{"compound": "B1 Co1 F5(110) slab", "space_group": "C2/c", "system": "top layer F, then BF, from the bulk band edges", "method": "r2SCAN+U", "electron affinity [eV]": 4.8}
{"compound": "antifluorite Rb2O(111) slab", "space_group": "Fm-3m", "system": "top layer Rb, then O, from the bulk band edges", "method": "DFT-HSE06", "remark": "The ionisation energy lies outside the usual range, so it may be wrong", "electron affinity [eV]": -0.6}